Computed values

Crystal & Space group & Theory & Remark & Lowest optical phonon at the zone centre (negative if imaginary) [cm⁻¹] \\
\hline
CsBrF$_{2}$ & R-3m, no. 166 & DFT (PBEsol) & - & 49.56 \\
TiTaNiAl5 & P2 & EAM (force field) & doubtful: it relaxed to a cell whose proportions differ from the given one's by over 8% & 59.04 \\
Al3VO7 & R3m & PET-MAD-S 1.6 (machine-learned potential) & - & -54.65 \\
AgHf$_{2}$N$_{3}$ & P$\bar{3}$m1, no. 164 & DFT (PBEsol) & - & -61.54 \\
Ni$_{2}$PdCo$_{5}$ & R3m, no. 160 & EAM (force field) & - & 46.58 \\
V2TaC2 & C2/c & DFT (PBEsol) & - & 146.9 \\
Pd$_{8}$SbP$_{2}$ & C2/m, no. 12 & PET-MAD-S 1.6 (machine-learned potential) & - & 42.98 \\
Co6NiTa2V2 & P3m1 & MACE-MPA-0 (machine-learned potential) & - & 59.52 \\
Eu$_{2}$H$_{3}$I & P-3m1, no. 164 & DFT (r2SCAN) & - & 73.18 \\
Al$_{3}$HfC$_{2}$N$_{2}$ & C2/m, no. 12 & PET-OMat-S (machine-learned potential) & - & -127.0 \\
Cu$_{3}$SrGe$_{4}$O$_{12}$ & Im-3, no. 204 & DFT (PBEsol) & - & 130.2 \\
ZnPtRhHf & I-4m2, no. 119 & PET-OMat-S (machine-learned potential) & - & 122.5 \\